First-principles data

When the reaction CHCHNH* → CHCHN* + H* on Ni/Si-terminated NiSi(010) (axes b < a < c) is calculated with rev-vdW-DF2, the TS N···H distance (bond cleavage) is 1.50 Å, the rigid-slab imaginary frequency at the first-order saddle point, given as a positive number is 1285 1/cm, the net Bader charge of the adsorbate at the transition state is -1.81 e and the ZPE correction to the forward barrier is -0.20 eV.

When the reaction NH3* → NH2* + H* on Ir(111) precovered with 1.2 (Cp) per nm² (1.61 nm² cell) is calculated with rev-vdW-DF2, the TS N···H distance (bond cleavage) is 1.65 Å, the rigid-slab imaginary frequency at the first-order saddle point, given as a positive number is 810 1/cm, the net Bader charge of the adsorbate at the transition state is -0.12 e and the ZPE correction to the forward barrier is -0.23 eV.